{"formula": "Gd6WO12", "sg": "R-3", "xc": "r²SCAN", "ΔEf [eV per atom]": -3.5, "experiment": "Gd6WO12 (phase not stated): formation enthalpy -3.4968 eV/atom (298 K)"}
{"formula": "La3Re2O10", "sg": "C2/m", "xc": "r²SCAN", "ΔEf [eV per atom]": -2.9}
{"formula": "Tl₃TaSe₂S₂", "sg": "Fmm2, no. 42", "xc": "r²SCAN", "ΔEf [eV per atom]": -0.8}
{"formula": "BaZn2Si2O7", "sg": "Cmcm", "xc": "r²SCAN", "ΔEf [eV per atom]": -2.7}
{"formula": "Gd₂SeBr₂", "sg": "R3̄m, no. 166", "xc": "r2SCAN+D4", "ΔEf [eV per atom]": -2.0}
{"formula": "Ge2As2O7", "sg": "P-1", "xc": "HSE", "ΔEf [eV per atom]": -1.4}
{"formula": "MnFeCo₂", "sg": "P4/mmm, no. 123", "xc": "r²SCAN", "ΔEf [eV per atom]": -0.2}
{"formula": "LuAgGa₂", "sg": "Cmcm, no. 63", "xc": "r²SCAN", "ΔEf [eV per atom]": -0.4}
{"formula": "Lu₂AsTe", "sg": "R3̄m, no. 166", "xc": "r2SCAN+rVV10", "ΔEf [eV per atom]": -1.6}
{"formula": "AcIr2Al2", "sg": "P4/nmm", "xc": "r²SCAN", "ΔEf [eV per atom]": -0.9}
{"formula": "Ba₂CdO₃", "sg": "Immm, no. 71", "xc": "r²SCAN", "ΔEf [eV per atom]": -2.2}
{"formula": "Tl3UF7", "sg": "Cm", "xc": "r2SCAN+rVV10", "ΔEf [eV per atom]": -2.9}